Simulation summary

Crystal	System	Functional	Remark	Result
a 5-layer stack of WSe2 in AbA BcB CaC AbA BaB stacking	sites lettered from the bottom, anions in capitals	rev-vdW-DF2 with spin-orbit coupling	not checked against measurements	CBM at 0.56 of Γ→K vs. vacuum (top surface) -4.195 eV; CBM weight on layer 1 from the bottom 28 %; CBM weight on layer 2 from the bottom 39 %; CBM weight on layer 3 from the bottom 24 %; CBM weight on layer 4 from the bottom 8 %; CBM weight on layer 5 from the bottom 1 %
5-layer stack of BN in Ab Ba Ac Ca Ac stacking	anion positions in capital letters, lowest atomic plane first	rev-vdW-DF2 with spin-orbit coupling	not checked against measurements	conduction band minimum at M relative to the top vacuum level -1.802 eV; CBM weight on layer 1 from the bottom 2 %; CBM weight on layer 2 from the bottom 13 %; CBM weight on layer 3 from the bottom 32 %; CBM weight on layer 4 from the bottom 41 %; CBM weight on layer 5 from the bottom 12 %